BaSr2Al4O9 in R-3m was studied in LDA (remark: doubtful: it includes the strain energy of another functional's geometry), where its enthalpy of formation equals -3.2 eV/atom.
Within GGA-PBEsol, Zn6SeSTe4 in I222 is found to have an enthalpy of formation of -0.3 eV/atom.